{"formula": "gaseous SiI(NMe2)3", "case": "name: tris(dimethylamino)iodosilane", "xc": "G0W0@ωB97X-D3(BJ)//ωB97X-D3(BJ)", "remark": "not checked against measurements", "binding energy of occupied level 13 (counted from the highest, with levels of like energy grouped) [eV]": 20.4, "binding energy of occupied level 14 (counted from the highest, with levels of like energy grouped) [eV]": 20.6, "binding energy of occupied level 15 (counted from the highest, with levels of like energy grouped) [eV]": 21.0, "binding energy of occupied level 16 (counted from the highest, with levels of like energy grouped) [eV]": 23.0, "binding energy of occupied level 17 (counted from the highest, with levels of like energy grouped) [eV]": 27.6, "binding energy of occupied level 18 (counted from the highest, with levels of like energy grouped) [eV]": 28.2}
{"formula": "galena (lead(II) sulfide)", "sg": "Fm-3m", "case": "interstitial Au", "xc": "HSE06 hybrid DFT", "remark": "a lower state may be missing; this method missed its lab check", "highest stable charge [e]": 1, "lowest stable charge [e]": 0.00}